| crystal | symmetry | system | theory | remark | result |
|---|---|---|---|---|---|
| alpha-silicon nitride | - | Ce_Si, 6c site, 4-fold coordinated by nitrogen, average site–N distance 1.74 Å | DFT-HSE06 | the carriers may be the host's own; a charge may not be stable; a further charge may be stable; not checked against measurements | highest stable charge 2 e |
| a-InGaZnO (In:Ga:Zn = 1:3:2) | - | In atom (with a share of the trapped electrons; neighbours O at 2.13, 2.17 and 2.17 Å; nearest metal In at 2.90 Å; 3.88 Å from the defect) at interstitial H (charge -1; as a hydroxyl; nearest metals Zn at 2.6 Å, Zn at 2.7 Å, Ga at 2.7 Å, In at 2.8 Å and Ga at 2.9 Å) | DFT-r2SCAN | a learned potential made the glass; metals trap two of the electrons, and in HSE06 such forms are almost never as stable as charge +1 | gain of s electrons in the atom's sphere (relative to the same atom without the defect) 0.14 |
| one H atom on free-standing monolayer 1H-WS2 with two S vacancies, one in each face and as close as they can be | - | where it lands | RPBE-D3(0) on r2SCAN+rVV10 geometries | - | net spin moment 1 μB |
| HfCp(NMe2)3 adsorbed on Si0.5Ge0.5(100), with OH on each dimer's Si and H on its Ge, on alternate sides of the row | - | associative (non-dissociative) adsorption at 0.82 nm⁻² | HSE06-D3//r2SCAN+rVV10 | not checked against measurements; one random arrangement of the alloy | adsorption energy (negative if bound) -1.11 eV |
| divanadium nitride | No. 162 | Y_V | PBEsol on r2SCAN geometries | not checked against measurements | solution energy (against bulk Y and bulk V) 2.28 eV |
| reaction Ru(EtCp)2* → Ru(cyclo[C(CH2CH3)CCHCHCH])(EtCp)* + H* on Ru(10-15) precovered with 5.9 NH per nm² | - | supercell area of 1.69 nm² | harmonic transition-state theory on optB88-vdW//rev-vdW-DF2 | the same calculation in rev-vdW-DF2 missed its lab check on clean surfaces' barriers; the layer rearranges into a higher form than its reference, and a lower one may exist; an adsorbate's ring lies on the surface, and has nearly left its metal; an adsorbed state may be short-lived; the search may have missed a lower arrangement of the layer; the barrier may be too low, as DFT didn't follow the whole path; may be too fast, as any rise to the separated fragments isn't counted | log10 of the forward rate constant in s⁻¹ (200 °C) 10.4; log10 of the forward rate constant in s⁻¹ (300 °C) 10.9; log10 of the forward rate constant in s⁻¹ (400 °C) 11.2 |
| clean (111) surface of rhodium | - | C atom (in C2H5; bonded to 3 H and C; one of 2 alike) of the adsorbed product of the step ZnEt* → Zn* + Et* (earlier: ZnEt2 dissociates at its bond to Et), surface coverage 1.01 nm⁻² | PBEsol ΔSCF on r2SCAN+rVV10 geometries | its lab check passed, but had no case like this; the product may have lower forms | core-level C 1s binding energy (from the Fermi level, calibrated to one measured line) 283.81 eV |
| a-InGaO (In:Ga = 1:5) | - | Ga atom (bonded to 4 O; to 5 O without the defect; 2.14 Å from the defect) at an O vacancy with two H 3.9 and 4.1 Å away (charge 0; as two H on metals; the missing O was bonded to 3 Ga; the metals nearest to the vacant site are Ga at 2.1 Å, Ga at 2.1 Å, Ga at 2.8 Å, Ga at 2.9 Å and Ga at 2.9 Å) | HSE06 on r2SCAN geometries | such values missed their lab check; a learned potential made the glass; includes a lasting rearrangement of the glass | quadrupole coupling C_Q of ⁷¹Ga -21.2 MHz |
| interstitial germanium near the interface of a HfO2/SiO2 stack on Si0.75Ge0.25(001) strained to the Si lattice | - | 1.4 Å into the amorphous SiO2 from interface 4, the lower (001) face of Si0.75Ge0.25 against SiO2, bonded to 3 O at charge +2, bonded to 1 H + 1 O + 2 Si at charge 0 | DFT-r2SCAN | one site in one model; shallow levels aren't counted; the defect moves or rebonds away from this site | stable charge across the gap of Si0.75Ge0.25 0.00 e |
| CoCl2(10-14) | - | reaction Co* + 2 Cl* + H2O(g) → Co vacancy + CoCl(OH)(g) + HCl(g) at a top Co atom (originally bonded to 5 Cl), 1.49 nm² cell | r2SCAN+rVV10 | this method missed its lab check on which materials etch | overall reaction energy per atom removed 3.65 eV |
| bixbyite yttria | - | nearest-neighbor V_O–Ge_Y pair, charge +3, on the Y site with 6 O at 2.25 to 2.33 Å, atom: Y with 5 O at 2.12 to 2.43 Å, 2.5 Å from the defect | HSE06 ΔSCF on r2SCAN geometries | such values missed their lab check, which had only other elements | core-level Y 3d binding-energy shift (relative to the same site in the perfect crystal) 1.22 eV; core-level Y 3d binding-energy shift (relative to the mean over Y's sites in the perfect crystal) 1.30 eV |
| tantalum carbide | No. 225 | In diffusion via vacancies, at a C lattice site with a paired C vacancy, rich limits bounded by the pure elements or by spontaneously forming vacancies, no competing compounds included | optB86b-vdW on r2SCAN geometries | the same calculation in r2SCAN missed its lab check; diffusion in real samples may be far faster | activation energy of diffusion with equilibrium vacancies (Ta-rich) 2.92 eV; activation energy of diffusion with equilibrium vacancies (C-rich) 3.52 eV |
| a-InGaZnO (In:Ga:Zn = 1:2:1) | - | O atom (bonded to 2 In and 2 Ga at 1.85 to 2.36 Å), non-defective cell, melt-quench realization 5 | r2SCAN with semicore states | such values missed their lab check; a learned potential made the glass | quadrupole coupling C_Q of ¹⁷O -2.10 MHz |
| dissociation of MoCl5* into MoCl4* and Cl* on the Si-terminated (112) surface of tetragonal MoSi2 precovered with 6.5 Cl atoms/nm² | - | supercell area of 1.24 nm² | harmonic transition-state theory on rev-vdW-DF2 | this method missed its lab check on clean surfaces' barriers; the barrier may be far too high, as the path may not begin at the reactant's lowest pose; the saddle has no imaginary mode on a rigid slab; the surface itself rearranges; the layer rearranges into a higher form than its reference, and a lower one may exist; may include a further rebuilding of the surface; the saddle is mainly another motion than the bond's breaking; may be too fast, as any rise to the separated fragments isn't counted; further bonds break past the saddle | log10 of the reaction probability per collision from the gas (300 °C, if the layer doesn't block it) -11.6 |
| amorphous In-Ga-Zn oxide (In:Ga:Zn = 5:1:6) | - | Ga atom (bonded to 4 O; 3.93 Å from the defect) at an O vacancy (charge +2; the missing O was bonded to 1 In and 3 Zn; nearest metals Zn at 2.2 Å, In at 2.3 Å, Zn at 2.3 Å, Zn at 2.9 Å and Zn at 3.7 Å) | HSE06 on r2SCAN geometries | such values missed their lab check; a learned potential made the glass; includes a lasting rearrangement of the glass | quadrupole coupling C_Q of ⁷¹Ga -17.4 MHz |
| a-GaZnO (Ga:Zn = 1:1) | - | Ga atom (bonded to 4 O; 3.65 Å from the defect) at an O vacancy holding one H (charge +1; as H on metal; the missing O was bonded to 1 Ga and 3 Zn; nearest metals Zn at 2.0 Å, Zn at 2.0 Å, Ga at 2.1 Å, Zn at 2.1 Å and Ga at 3.2 Å) | DFT-r2SCAN | not checked against measurements; a learned potential made the glass; without the cell's charged background, about 0.2 eV higher per unit of positive charge; with the core hole its sign may differ | initial-state Ga 1s binding-energy shift (relative to its element's mean in the defect-free film) 0.47 eV; initial-state Ga 1s binding-energy shift (relative to the same atom without the defect) 0.19 eV |
| β-gallium(III) oxide | - | nearest-neighbor Zn_Ga–Al_Ga pair, Ga site (6 × O, 1.94–2.07 Å), q = -1 | DFT-r2SCAN | such values missed their lab check | initial-state O 1s binding-energy shift from the perfect crystal (one atom 3.2 Å from the defect's centre) -0.50 eV; initial-state O 1s binding-energy shift from the perfect crystal (one atom 3.3 Å from the defect's centre) -0.40 eV; initial-state O 1s binding-energy shift from the perfect crystal (one atom 3.4 Å from the defect's centre) -0.79 eV; initial-state O 1s binding-energy shift from the perfect crystal (one atom 3.5 Å from the defect's centre) -0.73 eV |
| α-Al2O3 | R-3c | Ca on Al's site next to Y on Al's site, charge 0, spin 1/2, about C1 symmetry, nucleus: Y with 8 O at 2.07 to 3.00 Å, part of the defect, 4.13 Å from the atom with the most spin | DFT-HSE06 | the isotropic part lacks core polarization | isotropic ⁸⁹Y hyperfine coupling a -11.8 MHz; axial ⁸⁹Y hyperfine coupling b (A∥ = a + 2b) -4.19 MHz |
| diamond cubic silicon | - | nearest-neighbor Sn_Si–Se_Si pair, charge +1, spin 1/2, about C3v symmetry, nucleus: Sn with 3 Si at 2.52 Å and 1 Se at 2.71 Å, part of the defect, 4.15 Å from the atom with the most spin | DFT-HSE06 | probably depends on the cell's size; the isotropic part lacks core polarization | isotropic ¹¹⁹Sn hyperfine coupling a -2.43 MHz; axial ¹¹⁹Sn hyperfine coupling b (A∥ = a + 2b) -49.2 MHz |
| Sc in place of one Ti atom 1.8 Å below the Si-terminated C54-TiSi2(111) surface | - | axes a < b < c | rev-vdW-DF2 | this method missed its lab check on pure metals; the clean surface is partly reconstructed | substitution energy (Sc taken from solid Sc, Ti returned to solid Ti) -0.06 eV; segregation energy (from the like site 4.7 Å deep, negative if this site is favored) -0.68 eV |
| trivalent germanium center back-bonded to three silicon atoms near the SiO2/Si0.75Ge0.25(001) interface (relaxed Si0.75Ge0.25) | - | 0.5 Å into the Si0.75Ge0.25 from interface 2, total charge 0, reaction: Ge-H → bare Ge + H in a nearby bond | DFT-HSE06 | one path at one site in one model; more than one step, with one saddle converged; this method missed its lab check | forward barrier 2.32 eV |
| p(2×2) asymmetric-dimer reconstruction of clean Ge(100) | - | W atom (bonded to 6 F, and to Ge of the surface) of intact adsorbed WF6, surface coverage 0.78 nm⁻² | r2SCAN on r2SCAN+rVV10 geometries | partly dissociated, with a bond stretched by over 18% | Bader charge of W (ground state) 2.96 e |
| titanium diboride | No. 191 | one Cl atom captured by the B monovacancy, Cl with 3 B and 6 Ti neighbors | DFT-r2SCAN | - | vibrational energy ħω of Cl in the fixed host (lowest of three modes) 35 meV; vibrational energy ħω of Cl in the fixed host (middle of three modes) 38 meV; vibrational energy ħω of Cl in the fixed host (highest of three modes) 38 meV |
| the reaction MoO2I2* → MoOI2* + O* on Mo(321) precovered with 7.2 CO per nm² | - | 1.11 nm² cell | harmonic transition-state theory on optB88-vdW//rev-vdW-DF2 | the same calculation in rev-vdW-DF2 missed its lab check on clean surfaces' barriers; the layer rearranges into a higher form than its reference, and a lower one may exist; it may split as it lands; the saddle has no imaginary mode on a rigid slab; the surface itself rearranges; may be too fast, as any rise to the separated fragments isn't counted | log10 of the forward rate constant in s⁻¹ (200 °C) 9.6; log10 of the forward rate constant in s⁻¹ (300 °C) 10.1; log10 of the forward rate constant in s⁻¹ (400 °C) 10.5 |
| HfSiO4 | I41/amd | N migration by the vacancy mechanism, path: the lowest for long-range travel along one line, on O's site, paired with a vacancy of O, charge -1 | DFT-PBEsol | not checked against measurements | migration barrier 3.65 eV |
| oxygen interstitial (O_i) in amorphous In-Ga oxide with In:Ga = 3:1 | - | at a site where it rests at charge 0 as a peroxide ion, with O bonded to In at 2.18 Å, In at 2.20 Å, In at 2.37 Å, and O bonded to Ga at 2.14 Å, In at 2.19 Å, Fermi level at the conduction band minimum, against ½O2 | DFT-r2SCAN | a learned potential made the glass; not checked against measurements, and a related check on crystals missed; one site in one model | formation energy (charge -2) 0.16 eV |
| amorphous SiO2 of ordinary density, built by bond switching | - | one HF molecule, at one cell's lowest site, centred 2.7 Å from the nearest atom of the undisturbed glass, closest contact H to O 1.76 Å | r2SCAN on r2SCAN+rVV10 geometries | not checked against measurements; the glass is a bond-switching model | solution energy (from the free gas, negative if bound) -0.39 eV |
| surface step H2O* + I* → HI* + OH* on the Al-terminated (110) surface of D0_23 ZrAl3 | - | - | optB88-vdW//rev-vdW-DF2 | the same calculation in rev-vdW-DF2 missed its lab check | activation barrier from the separately adsorbed reactants 0.73 eV |
| an O vacancy holding one H in amorphous In-Sc oxide (In:Sc = 5:1) | - | mean over sites | DFT-HSE06 | a learned potential made the glass; not checked against measurements; in r2SCAN it would probably ionise first at some sites | lowest single-hop barrier (charge +1, from H on metal to a hydroxyl) 1.48 eV |
| a-InGaO (In:Ga = 2:1) | - | O atom (neighbours Ga at 1.83 Å (which has 3 O), Ga at 1.95 Å (5 O), In at 2.23 Å (6 O); 2.86 Å from the defect) at an O vacancy (charge +1; the missing O was bonded to 2 In and 1 Ga; nearest metals Ga at 1.8 Å, In at 2.1 Å, In at 2.3 Å, In at 3.2 Å and Ga at 3.3 Å) | HSE06 on r2SCAN geometries | a learned potential made the glass; the structure isn't a minimum in HSE06; it may ionize in a larger cell; this form is never the stable one in HSE06 | net s spin on the atom (in its PAW sphere) 0.008 electrons; net p spin on the atom (in its PAW sphere) 0.051 electrons |
| a-InZnO (In:Zn = 5:1) | - | O atom (bonded to 3 In and 1 Zn; 3.06 Å from the defect) at an O vacancy (charge 0; the missing O was bonded to 2 In and 1 Zn; nearest metals In at 1.2 Å, In at 2.1 Å, Zn at 2.2 Å, Zn at 3.1 Å and In at 3.4 Å) | LAK on r2SCAN geometries | such values missed their lab check; a learned potential made the glass | quadrupole coupling C_Q of ¹⁷O -1.48 MHz |
| α-AlF3(01-12) carrying one AlF3 adspecies | - | reaction Al* + 3 F* + DME(g) → AlF3(DME)(g) (DME = 1,2-dimethoxyethane) at the added Al atom (originally bonded to 5 F), 1.92 nm² supercell | rev-vdW-DF2//r2SCAN+rVV10 | not checked against measurements | overall reaction energy per atom removed 1.37 eV |